Calculated properties

Q: What does HSE06 with spin–orbit coupling give for orthorhombic PtPd2MgO6 in Cmmm, #65?
A: The undoped thermopower at room temperature with ∇T along c is 354 μV K⁻¹, the undoped thermopower at 600 K with ∇T along c is 333 μV K⁻¹ and the undoped thermopower at 900 K with ∇T along c is 265 μV K⁻¹.

Task: estimate the r2SCAN with spin–orbit coupling result for BaSn2S5 in Pccn.
Answer: intrinsic thermopower at 900 K -508 μV K⁻¹

Task: estimate the r2SCAN with spin–orbit coupling result for tetragonal WAl2O6 in P42/mnm, #136.
Answer: intrinsic Seebeck coefficient along the a axis at 900 K 266 μV K⁻¹ and undoped thermopower at 900 K with ∇T along c -700 μV K⁻¹

Q: What does r2SCAN with spin–orbit coupling give for monoclinic arsenic triselenide?
A: The intrinsic thermopower at 900 K is 1 μV K⁻¹.

Task: estimate the HSE06 with spin–orbit coupling result for naldrettite (Pd2Sb).
Answer: intrinsic thermopower at room temperature -3 μV K⁻¹ and intrinsic thermopower at 600 K -1 μV K⁻¹

Task: estimate the r2SCAN with spin–orbit coupling result for rhombohedral Bi3SbTe6 in R-3m, #166 (remark: The undoped crystal's own electrons and holes change the coefficient by 10 μV/K or more up to 10¹⁹ per cm³ at 300 K, up to 10²⁰ at 600 K and up to 10²⁰ at 900 K, and the second set's often at heavier doping and lower temperature too. Those values hang on the gap, and on giving electrons and holes the same relaxation time. r2SCAN usually makes a gap too narrow. HSE06 gives these bands a gap of 0.12 eV).
Answer: intrinsic Seebeck coefficient along the a axis at 900 K -9 μV K⁻¹

Q: What does HSE06 with spin–orbit coupling give for orthorhombic ScSbTe3 in Pnma, #62?
A: The undoped thermopower at 600 K with ∇T along c is -125 μV K⁻¹.

Task: estimate the r2SCAN with spin–orbit coupling result for tetragonal MgP2 in P43212, #96.
Answer: intrinsic thermopower at 900 K -463 μV K⁻¹

Task: estimate the HSE06 with spin–orbit coupling result for tetragonal Ba3BN3 in P4/mmm, #123.
Answer: intrinsic Seebeck coefficient along the a axis at 600 K -296 μV K⁻¹ and undoped thermopower at 600 K with ∇T along c -1046 μV K⁻¹

Task: estimate the HSE06 with spin–orbit coupling result for orthorhombic LaCa3P2N in Immm, #71.
Answer: intrinsic Seebeck coefficient along the a axis at 900 K -795 μV K⁻¹, intrinsic Seebeck coefficient along the b axis at 900 K 744 μV K⁻¹ and undoped thermopower at 900 K with ∇T along c -810 μV K⁻¹

Task: estimate the HSE06 with spin–orbit coupling result for anti-Ruddlesden-Popper Ca4Sb2O in I4/mmm.
Answer: intrinsic thermopower at 600 K -235 μV K⁻¹

Q: What does HSE06 with spin–orbit coupling give for orthorhombic Sn2Pd2NbY in Pmn21, #31?
A: The intrinsic Seebeck coefficient along the b axis at 900 K is 36 μV K⁻¹.